When the reaction AlH2(CH3O)* → AlH2* + CH3O* on Al-terminated D023-ZrAl3(110) is calculated with rev-vdW-DF2 (remark: this method puts whole depositions too far uphill), the ΔE_rxn (species adsorbed separately) is 0.25 eV.
When the etch step F2(g) → 2 F (together on the site's own Ge), with the surface's Ge-Ge and Ge-Ge parted, and Ge-Ge formed (the first reaction of F2 near the Ge-H end group's bond of (*Ge)(*GeH)2GeH) on H-Ge(110) surface with each top Ge atom singly terminated (lateral cell size: 1.36 nm²) is calculated with HSE06-D3(BJ)//r2SCAN+rVV10 (remark: not checked against measurements), the product energy minus the sum of the isolated reactant energies is -4.84 eV.
When the reaction SiI2N(CH3)2* → N(CH3)2* + SiI2* on Mo/Si-terminated tetragonal MoSi2(110) is calculated with RPBE//rev-vdW-DF2 (remark: not checked against measurements; an adsorbate has partly split), the ΔE_rxn (species adsorbed separately) is 0.69 eV.
We ran rev-vdW-DF2 on the conversion of adsorbed Hf(NH)Cl4 to adsorbed Hf(HCl)NCl3 on the Hf/N-terminated HfN(100) surface (remark: this method puts whole depositions too far uphill) and found that its ΔE_rxn (species adsorbed separately) is 2.29 eV.